{"compound": "Fe8Si2B3", "space_group": "Pmmn", "method": "r2SCAN meta-GGA", "states at the Fermi level per eV per atom of its element (Fe 3d)": 0.60, "states at the Fermi level per eV per atom of its element (Si 3p)": 0.18, "states at the Fermi level per eV per atom of its element (B 2p)": 0.13}
{"compound": "ScMgZr", "space_group": "P4/nmm", "method": "r2SCAN meta-GGA", "states at the Fermi level per eV per atom of its element (Sc 3d)": 0.71, "states at the Fermi level per eV per atom of its element (Zr 4d)": 0.89}
{"compound": "LaYAu4", "space_group": "C2/m", "method": "r2SCAN meta-GGA", "states at the Fermi level per eV per atom of its element (La 5d)": 0.67, "states at the Fermi level per eV per atom of its element (La 4f)": 0.11, "states at the Fermi level per eV per atom of its element (Y 4d)": 0.67, "states at the Fermi level per eV per atom of its element (Au 5d)": 0.043}
{"compound": "MnRhZn", "space_group": "Cm", "method": "r2SCAN meta-GGA", "states at the Fermi level per eV per atom of its element (Mn 3d)": 0.26, "states at the Fermi level per eV per atom of its element (Rh 4d)": 0.38, "states at the Fermi level per eV per atom of its element (Zn 3d)": 0.008}
{"compound": "Hf4PdC2", "space_group": "Cmcm", "method": "r2SCAN meta-GGA", "states at the Fermi level per eV per atom of its element (Hf 5d)": 0.54, "states at the Fermi level per eV per atom of its element (Pd 4d)": 0.21, "states at the Fermi level per eV per atom of its element (C 2p)": 0.098}
{"compound": "YMg3Pd", "space_group": "P21/m", "method": "r2SCAN meta-GGA", "states at the Fermi level per eV per atom of its element (Y 4d)": 0.88, "states at the Fermi level per eV per atom of its element (Pd 4d)": 0.098}
{"compound": "LaPt3S4", "space_group": "Pm-3n", "method": "r2SCAN meta-GGA", "states at the Fermi level per eV per atom of its element (La 5d)": 0.11, "states at the Fermi level per eV per atom of its element (La 4f)": 0.13, "states at the Fermi level per eV per atom of its element (Pt 5d)": 0.54, "states at the Fermi level per eV per atom of its element (S 3p)": 0.25}
{"compound": "Pt4AuZn5", "space_group": "P4/mmm", "method": "r2SCAN meta-GGA", "states at the Fermi level per eV per atom of its element (Pt 5d)": 0.17, "states at the Fermi level per eV per atom of its element (Au 5d)": 0.086, "states at the Fermi level per eV per atom of its element (Zn 3d)": 0.008}
{"compound": "La2RhPdP2", "space_group": "P-6m2", "method": "r2SCAN meta-GGA", "states at the Fermi level per eV per atom of its element (La 5d)": 0.21, "states at the Fermi level per eV per atom of its element (La 4f)": 0.046, "states at the Fermi level per eV per atom of its element (Rh 4d)": 0.32, "states at the Fermi level per eV per atom of its element (Pd 4d)": 0.17, "states at the Fermi level per eV per atom of its element (P 3p)": 0.23}
{"compound": "Y3RhPd2InSn2", "space_group": "Amm2", "method": "r2SCAN meta-GGA", "states at the Fermi level per eV per atom of its element (Sn 5p)": 0.36}
{"compound": "Zr2TcTl", "space_group": "P4/mmm", "method": "r2SCAN meta-GGA", "states at the Fermi level per eV per atom of its element (Zr 4d)": 0.44, "states at the Fermi level per eV per atom of its element (Tc 4d)": 0.19, "states at the Fermi level per eV per atom of its element (Tl 6s)": 0.023, "states at the Fermi level per eV per atom of its element (Tl 6p)": 0.18}
{"compound": "γ1-Cr5Al8", "space_group": "I-43m", "method": "r2SCAN meta-GGA", "states at the Fermi level per eV per atom of its element (Cr 3d)": 0.56, "states at the Fermi level per eV per atom of its element (Al 3p)": 0.13}
{"compound": "Y8C3O2", "space_group": "C2/m", "method": "r2SCAN meta-GGA", "states at the Fermi level per eV per atom of its element (Y 4d)": 0.70, "states at the Fermi level per eV per atom of its element (C 2p)": 0.076, "states at the Fermi level per eV per atom of its element (O 2p)": 0.033}
{"compound": "CaIrBi2", "space_group": "P4/nmm", "method": "r²SCAN+rVV10", "states at the Fermi level per eV per atom of its element (Ca 3d)": 0.27, "states at the Fermi level per eV per atom of its element (Ir 5d)": 0.60, "states at the Fermi level per eV per atom of its element (Bi 6s)": 0.026, "states at the Fermi level per eV per atom of its element (Bi 6p)": 0.39}
{"compound": "CaZnGa4", "space_group": "Cmcm", "method": "r2SCAN meta-GGA", "states at the Fermi level per eV per atom of its element (Ca 3d)": 0.27, "states at the Fermi level per eV per atom of its element (Zn 3d)": 0.013, "states at the Fermi level per eV per atom of its element (Ga 4s)": 0.090, "states at the Fermi level per eV per atom of its element (Ga 4p)": 0.26}
{"compound": "Ca3Ir4In7", "space_group": "C2/m", "method": "r2SCAN meta-GGA", "states at the Fermi level per eV per atom of its element (Ca 3d)": 0.25, "states at the Fermi level per eV per atom of its element (Ir 5d)": 0.54, "states at the Fermi level per eV per atom of its element (In 5s)": 0.051, "states at the Fermi level per eV per atom of its element (In 5p)": 0.35}
{"compound": "AuGaSb", "space_group": "P-1", "method": "r2SCAN meta-GGA", "states at the Fermi level per eV per atom of its element (Au 5d)": 0.080, "states at the Fermi level per eV per atom of its element (Ga 4s)": 0.097, "states at the Fermi level per eV per atom of its element (Ga 4p)": 0.25, "states at the Fermi level per eV per atom of its element (Sb 5s)": 0.040, "states at the Fermi level per eV per atom of its element (Sb 5p)": 0.37}
{"compound": "ZrAgAu", "space_group": "P-6m2", "method": "r2SCAN meta-GGA", "states at the Fermi level per eV per atom of its element (Zr 4d)": 1.22, "states at the Fermi level per eV per atom of its element (Ag 4d)": 0.051, "states at the Fermi level per eV per atom of its element (Au 5d)": 0.094}
{"compound": "Ti10AuSb5", "space_group": "I422", "method": "r2SCAN meta-GGA", "states at the Fermi level per eV per atom of its element (Ti 3d)": 0.92, "states at the Fermi level per eV per atom of its element (Au 5d)": 0.13, "states at the Fermi level per eV per atom of its element (Sb 5s)": 0.008, "states at the Fermi level per eV per atom of its element (Sb 5p)": 0.061}
{"compound": "ScPtP", "space_group": "Pnma", "method": "r2SCAN meta-GGA", "states at the Fermi level per eV per atom of its element (Sc 3d)": 0.10, "states at the Fermi level per eV per atom of its element (Pt 5d)": 0.026, "states at the Fermi level per eV per atom of its element (P 3p)": 0.014}
{"compound": "ordered W0.5Mo0.5", "space_group": "Cmmm", "method": "r2SCAN meta-GGA", "states at the Fermi level per eV per atom of its element (W 5d)": 0.35, "states at the Fermi level per eV per atom of its element (Mo 4d)": 0.44}
{"compound": "Ba2Rh3O9", "space_group": "I23", "method": "r2SCAN meta-GGA", "states at the Fermi level per eV per atom of its element (Ba 5d)": 0.051, "states at the Fermi level per eV per atom of its element (Rh 4d)": 0.90, "states at the Fermi level per eV per atom of its element (O 2p)": 0.29}
{"compound": "MgTi2Ir2CuAl2", "space_group": "P-4m2", "method": "r2SCAN meta-GGA", "states at the Fermi level per eV per atom of its element (Ti 3d)": 1.01, "states at the Fermi level per eV per atom of its element (Ir 5d)": 0.32, "states at the Fermi level per eV per atom of its element (Cu 3d)": 0.36, "states at the Fermi level per eV per atom of its element (Al 3p)": 0.36}
{"compound": "Mg2Co3Sb", "space_group": "R-3m", "method": "r2SCAN meta-GGA", "states at the Fermi level per eV per atom of its element (Co 3d)": 0.59, "states at the Fermi level per eV per atom of its element (Sb 5s)": 0.019, "states at the Fermi level per eV per atom of its element (Sb 5p)": 0.26}
{"compound": "ScMgPdZn", "space_group": "F-43m", "method": "r2SCAN meta-GGA", "states at the Fermi level per eV per atom of its element (Sc 3d)": 1.08, "states at the Fermi level per eV per atom of its element (Pd 4d)": 0.17, "states at the Fermi level per eV per atom of its element (Zn 3d)": 0.011}
{"compound": "Pt2NbGa", "space_group": "P63/mmc", "method": "r2SCAN meta-GGA", "states at the Fermi level per eV per atom of its element (Pt 5d)": 0.43, "states at the Fermi level per eV per atom of its element (Nb 4d)": 1.30, "states at the Fermi level per eV per atom of its element (Ga 4s)": 0.046, "states at the Fermi level per eV per atom of its element (Ga 4p)": 0.31}
{"compound": "La2ScZn3Ga4", "space_group": "P-4m2", "method": "r2SCAN meta-GGA", "states at the Fermi level per eV per atom of its element (La 5d)": 0.43, "states at the Fermi level per eV per atom of its element (La 4f)": 0.070, "states at the Fermi level per eV per atom of its element (Sc 3d)": 0.69, "states at the Fermi level per eV per atom of its element (Zn 3d)": 0.014, "states at the Fermi level per eV per atom of its element (Ga 4s)": 0.023, "states at the Fermi level per eV per atom of its element (Ga 4p)": 0.31}
{"compound": "BaPtIn2Sn", "space_group": "I4mm", "method": "r2SCAN meta-GGA", "states at the Fermi level per eV per atom of its element (Ba 5d)": 0.44, "states at the Fermi level per eV per atom of its element (Pt 5d)": 0.23, "states at the Fermi level per eV per atom of its element (In 5s)": 0.089, "states at the Fermi level per eV per atom of its element (In 5p)": 0.35, "states at the Fermi level per eV per atom of its element (Sn 5s)": 0.030, "states at the Fermi level per eV per atom of its element (Sn 5p)": 0.40}
{"compound": "InTa3Se6", "space_group": "P63/mcm", "method": "r²SCAN+rVV10", "states at the Fermi level per eV per atom of its element (In 5s)": 0.14, "states at the Fermi level per eV per atom of its element (In 5p)": 0.089, "states at the Fermi level per eV per atom of its element (Ta 5d)": 1.18, "states at the Fermi level per eV per atom of its element (Se 4p)": 0.15}
{"compound": "La2Sn3Bi3", "space_group": "Pmmm", "method": "r²SCAN+rVV10", "states at the Fermi level per eV per atom of its element (La 5d)": 0.55, "states at the Fermi level per eV per atom of its element (La 4f)": 0.24, "states at the Fermi level per eV per atom of its element (Sn 5s)": 0.097, "states at the Fermi level per eV per atom of its element (Sn 5p)": 0.62, "states at the Fermi level per eV per atom of its element (Bi 6s)": 0.053, "states at the Fermi level per eV per atom of its element (Bi 6p)": 0.51}
{"compound": "Ni3Mn(PO4)4", "space_group": "Pm", "method": "r²SCAN+U", "states at the Fermi level per eV per atom of its element (Ni 3d)": 0.17, "states at the Fermi level per eV per atom of its element (Mn 3d)": 0.036, "states at the Fermi level per eV per atom of its element (P 3p)": 0.004, "states at the Fermi level per eV per atom of its element (O 2p)": 0.092}
{"compound": "Ca4Pd3Ag", "space_group": "Pmm2", "method": "r2SCAN meta-GGA", "states at the Fermi level per eV per atom of its element (Ca 3d)": 0.25, "states at the Fermi level per eV per atom of its element (Pd 4d)": 0.073, "states at the Fermi level per eV per atom of its element (Ag 4d)": 0.018}